Compound; Case; Theory; Remark; Lower estimate of log10 of the relative uptake rate, Cu(111) vs. Si3N4, at T = 250 °C; Lower estimate of log10 of the relative uptake rate, Cu(111) vs. Si3N4, at T = 350 °C; Upper estimate of log10 of the uptake rate on Cu(111) relative to Si3N4 at 250 °C; Upper estimate of log10 of the uptake rate on Cu(111) relative to Si3N4 at 350 °C
bare Cu(111) versus amorphous Si3N4 with 4.3 NH2 and 4.3 NH per nm²; "initial uptake of tetrakis(tert-butoxo)hafnium after the inhibitor pyridine (100 Pa; a layer with a one-molecule gap in each cell wherever it stays), precursor at 10 Pa"; transition-state theory on rev-vdW-DF2//r2SCAN+rVV10 (no better than guessing on published processes); "this method missed its lab check on sticking probabilities; first steps on ideal surfaces, not a film's selectivity; one patch of a glass that a learned potential made; the limits are for a further step that takes 1 s or no time; the slab has a lower form; this approach missed its lab check on selectivity; uptake on Cu(111) is rough"; -3.2; -4.1; -0.3; 0.2